We ran r2SCAN + SOC on Rb3LuV2O8 [P-3m1] and found that its spin splitting of the valence band is 0.00 meV, its spin-splitting coefficient α$_{VB}$ is 0.00 eV Å, its conduction-band spin splitting Δ$_c$ is 0.00 meV and its spin-splitting parameter α of the conduction band is 0.00 eV Å.
When BiF$_5$ [C2/c, monoclinic] is calculated with r2SCAN + SOC, the spin splitting of the valence band is 0.00 meV, the spin-splitting coefficient α$_{VB}$ is 0.00 eV Å, the conduction-band spin splitting Δ$_c$ is 0.00 meV and the spin-splitting parameter α of the conduction band is 0.00 eV Å.
We ran r2SCAN + SOC on C$_9$H$_9$ClO$_3$ [P2$_1$, monoclinic] and found that its spin splitting of the valence band is 0.00 meV and its conduction-band spin splitting Δ$_c$ is 0.00 meV.
When C$_2$H$_6$ClCuSe [P2$_1$/c, monoclinic] is calculated with r2SCAN + SOC, the spin splitting of the valence band is 0.00 meV, the spin-splitting coefficient α$_{VB}$ is 0.00 eV Å, the conduction-band spin splitting Δ$_c$ is 0.00 meV and the spin-splitting parameter α of the conduction band is 0.00 eV Å.
We ran r2SCAN + SOC on RbVOBr$_4$ [C2, monoclinic] and found that its spin splitting of the valence band is 16 meV and its conduction-band spin splitting Δ$_c$ is 3 meV.
We ran r2SCAN + SOC on ScSbO$_4$ [Cmmm, orthorhombic] and found that its spin splitting of the valence band is 0.00 meV, its spin-splitting coefficient α$_{VB}$ is 0.00 eV Å, its conduction-band spin splitting Δ$_c$ is 0.00 meV and its spin-splitting parameter α of the conduction band is 0.00 eV Å.
When AlAs$_3$O$_9$ [Cc, monoclinic] is calculated with r2SCAN + SOC, the spin splitting of the valence band is 1 meV and the conduction-band spin splitting Δ$_c$ is 0.00 meV.
We ran r2SCAN + SOC on Ca3ZnGe5O14 [P321] and found that its spin splitting of the valence band is 6 meV and its conduction-band spin splitting Δ$_c$ is 0.00 meV.